C₁₀H₄N₂S₄ (P2₁/c, #14); r²SCAN+rVV10 shifted to the HSE06 gap; refractive index at long wavelengths 2.05; electronic permittivity 4.19; refractive index at 589 nm 2.20; birefringence at long wavelengths 0.512; birefringence at 589 nm 0.670; Abbe number 6.3